First-principles data

[r²SCAN] La3Y3Al22 (space group Cm): NN Al–Al separation = 2.60 Å, nearest-neighbour Y–Al distance = 3.13 Å, nearest-neighbour La–Al distance = 3.19 Å
[r2SCAN+rVV10] Ag2TeSeS2 (space group Cmc2_1): nearest-neighbour Te–S distance = 2.39 Å, nearest-neighbour Ag–S distance = 2.52 Å, nearest-neighbour Te–Se distance = 2.54 Å
[r²SCAN] Pt3Zn (space group C2/m): nearest-neighbour Pt–Zn distance = 2.68 Å, NN Pt–Pt separation = 2.74 Å
[r2SCAN+rVV10] C7H4BrN (space group P2_1/c): nearest-neighbour C–H distance = 1.08 Å, nearest-neighbour C–N distance = 1.16 Å, NN C–C separation = 1.38 Å, nearest-neighbour C–Br distance = 1.89 Å
[r²SCAN] TiNbMnCo (space group F-43m): nearest-neighbour Nb–Mn distance = 2.61 Å, nearest-neighbour Ti–Co distance = 2.61 Å
[r²SCAN] Sc12Fe6Zn (space group Im-3): NN Fe–Fe separation = 2.16 Å, nearest-neighbour Sc–Fe distance = 2.56 Å, nearest-neighbour Sc–Zn distance = 3.14 Å
[r²SCAN] Lu5Ir2 (space group C2/c): nearest-neighbour Lu–Ir distance = 2.70 Å
[r2SCAN+rVV10] C6H10Cl2N4 (space group P2_1/c): nearest-neighbour H–N distance = 1.02 Å, nearest-neighbour C–H distance = 1.08 Å, nearest-neighbour C–N distance = 1.32 Å, nearest-neighbour H–Cl distance = 2.14 Å
[r²SCAN] Ba2IrPtAl4 (space group Amm2): nearest-neighbour Ir–Al distance = 2.53 Å, nearest-neighbour Pt–Al distance = 2.56 Å, nearest-neighbour Ba–Ir distance = 3.21 Å, nearest-neighbour Ba–Pt distance = 3.26 Å
[r²SCAN] Mg3Ag3In2 (space group Pmmn): nearest-neighbour Mg–Ag distance = 2.92 Å, nearest-neighbour Ag–In distance = 2.97 Å
[r2SCAN+rVV10] C2H9N5O7 (space group P-1): nearest-neighbour H–O distance = 1.00 Å, nearest-neighbour H–N distance = 1.02 Å, nearest-neighbour C–H distance = 1.09 Å, nearest-neighbour O–N distance = 1.24 Å, nearest-neighbour C–N distance = 1.28 Å
[r²SCAN] La3Cu4 (space group Cmcm): NN Cu–Cu separation = 2.49 Å, nearest-neighbour La–Cu distance = 3.02 Å
[r²SCAN] Mg6Ni2Ga (space group Immm): NN Ni–Ni separation = 2.27 Å, nearest-neighbour Ni–Ga distance = 2.47 Å, nearest-neighbour Mg–Ni distance = 2.53 Å, nearest-neighbour Mg–Ga distance = 2.80 Å
[r²SCAN] Ca3LaSi8 (space group P-4m2): NN Si–Si separation = 2.29 Å, nearest-neighbour Ca–Si distance = 3.06 Å, nearest-neighbour La–Si distance = 3.11 Å
[r2SCAN+U] TlYPuCl6 (space group P-31c): nearest-neighbour Y–Cl distance = 2.65 Å, nearest-neighbour Pu–Cl distance = 2.87 Å, nearest-neighbour Tl–Cl distance = 3.22 Å
[r2SCAN+rVV10] Hf3TeCl7 (space group Cm): nearest-neighbour Hf–Cl distance = 2.49 Å, nearest-neighbour Hf–Te distance = 2.75 Å
[r²SCAN] Nb14WRh (space group Cmmm): nearest-neighbour Nb–W distance = 2.75 Å, nearest-neighbour Nb–Rh distance = 2.77 Å, NN Nb–Nb separation = 2.80 Å
[r²SCAN] TiFeIn5 (space group P4/mmm): nearest-neighbour Fe–In distance = 2.70 Å, NN In–In separation = 3.03 Å, nearest-neighbour Ti–In distance = 3.09 Å
[r²SCAN] Sm2SiO4Te (space group P2_1/c): nearest-neighbour Si–O distance = 1.61 Å, nearest-neighbour Sm–O distance = 2.32 Å, nearest-neighbour Sm–Te distance = 3.14 Å
[r²SCAN] Sr2(CN2)BrCl (space group Cm): nearest-neighbour C–N distance = 1.23 Å, nearest-neighbour Sr–N distance = 2.62 Å, nearest-neighbour Sr–Cl distance = 3.05 Å, nearest-neighbour Sr–Br distance = 3.07 Å
[r2SCAN+U] CrPaOsO6 (space group P-31c): nearest-neighbour Cr–O distance = 2.00 Å, nearest-neighbour Os–O distance = 2.02 Å, nearest-neighbour Pa–O distance = 2.18 Å
[r²SCAN] CsKTcO4 (space group P2_1/m): nearest-neighbour Tc–O distance = 1.76 Å, nearest-neighbour K–O distance = 2.69 Å, nearest-neighbour Cs–O distance = 3.04 Å
[r2SCAN+rVV10] C6H12N2O7P2 (space group P-1): nearest-neighbour H–O distance = 1.00 Å, nearest-neighbour H–N distance = 1.03 Å, nearest-neighbour C–H distance = 1.08 Å, NN C–C separation = 1.39 Å, nearest-neighbour P–O distance = 1.50 Å
[r²SCAN] MoRh2Cu (space group I4/mmm): nearest-neighbour Mo–Rh distance = 2.65 Å, nearest-neighbour Rh–Cu distance = 2.65 Å